Calculated properties

DFT (LDA) gives Co7Ge4 (P-6m2, #187) (+1.5% (0001) biaxial strain, out-of-plane dimension fixed) a density of states within about 0.4 eV of the Fermi energy of 1.164 states/eV per atom, a spin polarization near the Fermi level of -25.21 %, a largest atomic spin magnetic moment of 0.882 Bohr magnetons and a direction-averaged in-plane stress σip (positive for tension) of 7.676 GPa.
DFT-PBE gives C14 Laves phase Fe2Nb (P63/mmc, #194) (remark: doubtful) a density of states within about 0.4 eV of the Fermi energy of 1.266 states/eV per atom, a spin polarization near the Fermi level of 2.01 % and a largest atomic spin magnetic moment of 1.180 Bohr magnetons.
WC gives LaSi2 (P4132) a density of states within about 0.4 eV of the Fermi energy of 0.685 states/eV per atom.
DFT-PBEsol gives WSiC2 (Cm) a density of states within about 0.4 eV of the Fermi energy of 0.340 states/eV per atom.
DFT-PBE predicts that FeMnPdPt (Pmmm, #47) (under 10 GPa) has a density of states within about 0.4 eV of the Fermi energy of 0.783 states/eV per atom and a largest atomic spin magnetic moment of 3.214 Bohr magnetons.
vdW-DF2 predicts that Hf3Se2SnTe6 (P3m1, #156) has a density of states within about 0.4 eV of the Fermi energy of 0.471 states/eV per atom.
DFT (r2SCAN) predicts that Al2B4N5P (Cm, #8) has a density of states within about 0.4 eV of the Fermi energy of 0.086 states/eV per atom.
DFT-PBE predicts that Ge2HfRu2Sr (Pmn21, #31) has a density of states within about 0.4 eV of the Fermi energy of 0.601 states/eV per atom.
PW91 gives S5Se3V2W2 (P3m1, #156) a density of states within about 0.4 eV of the Fermi energy of 0.277 states/eV per atom, a spin polarization near the Fermi level of -12.41 % and a largest atomic spin magnetic moment of 0.715 Bohr magnetons.
AM05 predicts that CoO4SrY (Cmcm, #63) (78% unlike-species pairs, Amm2 ordering) has a density of states within about 0.4 eV of the Fermi energy of 0.395 states/eV per atom, a spin polarization near the Fermi level of -54.95 % and a largest atomic spin magnetic moment of 0.818 Bohr magnetons.
DFT (LDA) predicts that NbW3S8 (Pmm2) has a density of states within about 0.4 eV of the Fermi energy of 0.233 states/eV per atom.
DFT (LDA) gives simple cubic elemental tin a density of states within about 0.4 eV of the Fermi energy of 0.529 states/eV per atom and a maximum zone-centre phonon frequency ω_max of the modelled cell of 111.1 1/cm.
DFT-PBEsol predicts that ordered Ta0.5Nb0.5C (P-6, #174) has a density of states within about 0.4 eV of the Fermi energy of 0.547 states/eV per atom.
DFT-PBEsol predicts that ordered Zr0.5Ti0.5H (Pm, #6) has a density of states within about 0.4 eV of the Fermi energy of 0.640 states/eV per atom.
DFT (LDA) gives Bi2Se (P-3m1, #164) (+1% (0001) biaxial strain, out-of-plane dimension fixed) a density of states within about 0.4 eV of the Fermi energy of 0.547 states/eV per atom.
r2SCAN+rVV10 gives W3MoGeSi7 (Cm) (-1.2% biaxial strain in the (001) plane) a density of states within about 0.4 eV of the Fermi energy of 0.103 states/eV per atom.
PBE+D3(BJ) predicts that Cd2SbBr (P3m1) (at 8 GPa) has a density of states within about 0.4 eV of the Fermi energy of 0.216 states/eV per atom.
DFT-PBEsol gives O8V3W (Cmmm, #65) (in the Nb3WO8 lattice) a density of states within about 0.4 eV of the Fermi energy of 0.552 states/eV per atom, a spin polarization near the Fermi level of 68.50 % and a largest atomic spin magnetic moment of 1.192 Bohr magnetons.
DFT-PBEsol predicts that TaNb2CN2 (C2/m) has a density of states within about 0.4 eV of the Fermi energy of 0.428 states/eV per atom.
DFT-PBEsol predicts that Al12MoTi2W (I4/mmm, #139) (under 9 GPa) has a density of states within about 0.4 eV of the Fermi energy of 0.310 states/eV per atom.
DFT-PBEsol predicts that Li2S7SrTa2 (I4/mmm, #139) has a density of states within about 0.4 eV of the Fermi energy of 0.165 states/eV per atom.
DFT-PBEsol predicts that Ba (Fm-3m) has a density of states within about 0.4 eV of the Fermi energy of 1.706 states/eV per atom, a VRH shear modulus G of 4.81 GPa, a modulus of elasticity (Hill average) of 12.19 GPa, an energy relative to bcc of 15.62 meV per atom and an isotropic Poisson ratio (VRH) of 0.268. In the lab, Ba (Im-3m) shows a shear modulus of 5 GPa. In the lab, Ba (bcc, Im-3m) shows a Young's modulus of 12.7 GPa and a Poisson's ratio of 0.28.
rSCAN predicts that TaSiC2 (P63mc) has a density of states within about 0.4 eV of the Fermi energy of 0.233 states/eV per atom.
DFT (LDA) gives Ag2AlCu (P2/m, #10) a density of states within about 0.4 eV of the Fermi energy of 0.252 states/eV per atom.